Simulation summary

At the PBE0@PBE level, a slab model of the (11-20) surface of Al4PAs2Sb (about 8 Å thick (on the ordered crystal's own axes), with N for the outermost Sb) shows an IP of 5.96 eV.
According to hybrid DFT (HSE06), Sb substituting for W (next to 6 Se) in a sheet of W4Se7S (8.33% Sb) (remark: doubtful: the k-mesh, or the interpolation on it, may be too coarse) has a CBM depth below vacuum of 4.67 eV.
At the DFT (LDA) level, CuNi3Zn4 (space group I4/mmm) shows an electronic density of states near the Fermi level (within about 0.4 eV) of 0.360 states/eV per atom.
According to DFT (r2SCAN), ZnCdTe2 (space group P-4m2) (remark: doubtful: it includes the strain energy of another functional's geometry) has an energy of mixing ΔE_mix (reference states: ZnTe and CdTe, both in space group F-43m) of 12.44 meV atom⁻¹.
At the PBE+D3(BJ) level, an I_Te center (next to 3 Ga) in In3GaTe2Se2 (space group P3m1) (1 in 8) shows a ΔE_sub of 0.37 eV.
At the DFT-PBE level, the (001) surface of FeSiO3 (space group C2/c) (9.9 Å film) shows an IP of 4.90 eV.
According to PBE+U, a (11-20) slab of PtCoO2 (space group R-3m) (5.6 Å film) has an electronic density of states near the Fermi level (within about 0.2 eV) of 0.326 states/eV per atom.
According to DFT-PBEsol, a neutral O_i center in CSi2 (space group P3m1) (24-atom cell) (remark: doubtful: the cells may differ in a second way, such as a distortion that only some of them made, so their differences needn't come from the stated change) has a largest displacement magnitude among host-lattice atoms of 1.200 angstrom.
According to PBE+D3(BJ), hafnium trisulfide (HfS3) (space group P21/m) has a mean interlayer d-spacing of 8.807 angstrom.
According to SevenNet-0+D3(BJ) (machine-learned potential), Hf4Sn2SiGeO16 (space group Pmmm) has an enthalpy of formation of -2.77 eV per atom.
At the DFT-PBE level, YGaAlN3 (space group Cm) shows an electron effective mass m* of 0.22 m_0.
According to DFT (LDA), CdHgSeTe (space group P3m1) has an enthalpy of formation of -0.27 eV per atom.